| crystal | symmetry | case | functional | remark | structural energy difference relative to the I4/mmm form [meV per atom] |
|---|---|---|---|---|---|
| NiCu3 | Cmmm | - | HISS | doubtful: it includes the strain energy of another functional's geometry | 3.97 |
| RuIr3 | Cmmm | - | hybrid DFT (HSE06) | doubtful: it includes the strain energy of another functional's geometry | 6.71 |
| RhPtAl2 | #225 | - | hybrid DFT (HSE06) | doubtful: it includes the strain energy of another functional's geometry | 51.66 |
| WNi3 | #223 | - | MS2 | doubtful: it includes the strain energy of another functional's geometry | 27.00 |
| RbCuS | #139 | started as I-4m2 | DFT-PBEsol | - | 0.00 |